Task: estimate the HSE06+BSE result for monoclinic Mg2SnGeN4 (#7).
Answer: refractive index at 589 nm including excitonic effects 2.421

Task: estimate the HSE06+BSE result for tetragonal magnesium cadmium zinc sulfide Mg2CdZnS4 (#115).
Answer: refractive index at 589 nm including excitonic effects 2.454

Q: What does HSE06+BSE give for orthorhombic beryllium silicon nitride (#33) (at 2.5 GPa)?
A: The refractive index at 589 nm including excitonic effects is 2.155.

Q: What does HSE06+BSE give for tetragonal hafnium tin oxide HfSnO4 (#113)?
A: The refractive index at 589 nm including excitonic effects is 2.060.

Task: estimate the HSE06+BSE result for zinc blende magnesium selenide (at 1 GPa).
Answer: refractive index at 589 nm including excitonic effects 2.439
When MgSe (phase not stated) at ambient pressure is measured, the refractive index is 2.44 (at 589 nm).

Q: What does HSE06+BSE give for Na2ZnSiS4 (I-4)?
A: The refractive index at 589 nm including excitonic effects is 2.316.

Task: estimate the HSE06+BSE result for 2H-silicon carbide (#186).
Answer: refractive index at 589 nm including excitonic effects 2.696
In the lab, it shows a refractive index of 2.6686 (2H, at 500 nm).

Task: estimate the HSE06+BSE result for cubic Sr2LuAsO6 (#225).
Answer: refractive index at 589 nm including excitonic effects 2.046

Task: estimate the HSE06+BSE result for rock salt zinc oxide (#225).
Answer: refractive index at 589 nm including excitonic effects 2.212
When ZnO (zincite, P63mc) is measured, the refractive index is 2.013 (at 589 nm).

Task: estimate the G0W0+BSE result for orthorhombic strontium hafnate (#74) (on the lattice of SrPtO3).
Answer: refractive index at 589 nm including excitonic effects 2.102

Task: estimate the HSE06+BSE result for rhombohedral aluminum nitride (#160).
Answer: refractive index at 589 nm including excitonic effects 2.174
Experimentally, AlN (wurtzite, P63mc) has a refractive index of 2.15 (300 K, infrared).

Q: What does HSE06+BSE give for trigonal magnesium zinc oxide MgZn5O6 (#164) (+1% uniaxial strain along [0001])?
A: The refractive index at 589 nm including excitonic effects is 2.104.

Q: What does HSE06+BSE give for cubic boron nitride (-1% uniaxial strain along [111])?
A: The refractive index at 589 nm including excitonic effects is 2.240.
As measured, unstrained BN (zincblende, F-43m) has a refractive index of 2.117 (visible range).

Task: estimate the HSE06+BSE result for AlB3N4 (Pm) (-0.5% uniaxial strain along [001]).
Answer: refractive index at 589 nm including excitonic effects 2.334

Q: What does G0W0+BSE give for rhombohedral magnesium metagermanate (#155) (on the lattice of MgSiO3)?
A: The refractive index at 589 nm including excitonic effects is 1.787.
Measurements on unstrained MgGeO3 (phase not stated) find a refractive index of 1.759 (at 589 nm, greatest principal value).

Task: estimate the G0W0+BSE result for tetragonal magnesium cadmium tungsten nitride MgCd2WN4 (#121).
Answer: refractive index at 589 nm including excitonic effects 2.779

Q: What does HSE06+BSE give for LaSc2LuO6 (P3m1)?
A: The refractive index at 589 nm including excitonic effects is 2.151.

Task: estimate the HSE06+BSE result for cubic radium hafnium oxide RaHfO3 (#221).
Answer: refractive index at 589 nm including excitonic effects 2.144

Q: What does G0W0+BSE give for Ruddlesden-Popper Ba2SnO4 (I4/mmm) (+1% uniaxial strain along [001], other dimensions held)?
A: The refractive index at 589 nm including excitonic effects is 2.081.

Q: What does HSE06+BSE give for monoclinic bismuth tantalum niobium oxide Bi2TaNbO8 (#5)?
A: The refractive index at 589 nm including excitonic effects is 2.669.

Q: What does HSE06+BSE give for ilmenite magnesium metastannate?
A: The refractive index at 589 nm including excitonic effects is 2.027.

Task: estimate the HSE06+BSE result for monoclinic Mg4AsPN6 (#8).
Answer: refractive index at 589 nm including excitonic effects 2.159

Q: What does HSE06+BSE give for trigonal strontium calcium oxide SrCa2O3 (#164) (at 2 GPa)?
A: The refractive index at 589 nm including excitonic effects is 2.027.

Task: estimate the HSE06+BSE result for LiIn2AlCl6 (Fm-3m).
Answer: refractive index at 589 nm including excitonic effects 2.292

Task: estimate the HSE06+BSE result for orthorhombic Rb3ClBr2 (#71).
Answer: refractive index at 589 nm including excitonic effects 1.746

Q: What does HSE06+BSE give for tetragonal magnesium cadmium zinc oxide MgCdZn2O4 (#119) (+3% biaxial strain in the (001) plane)?
A: The refractive index at 589 nm including excitonic effects is 2.223.

Task: estimate the HSE06+BSE result for cubic strontium lutetium oxide (#227).
Answer: refractive index at 589 nm including excitonic effects 1.955

Q: What does G0W0+BSE give for hexagonal ordered In1.5Al0.5O3 (#187) (-0.8% uniaxial strain along [11-20])?
A: The refractive index at 589 nm including excitonic effects is 1.984.

Q: What does HSE06+BSE give for ilmenite-type zinc metasilicate (at 2.5 GPa)?
A: The refractive index at 589 nm including excitonic effects is 1.909.
Experimentally, ZnSiO3 (amorphous) at ambient pressure has a refractive index of 1.65 (at 589 nm).

Q: What does HSE06+BSE give for InCdF2Cl (P4mm)?
A: The refractive index at 589 nm including excitonic effects is 2.264.

Q: What does HSE06+BSE give for orthorhombic lanthanum bismuth aluminum oxide LaBiAl2O6 (#44)?
A: The refractive index at 589 nm including excitonic effects is 2.344.

Task: estimate the HSE06+BSE result for GaAlN2 (Pmn21) (-1.5% biaxial strain in the (001) plane).
Answer: refractive index at 589 nm including excitonic effects 2.286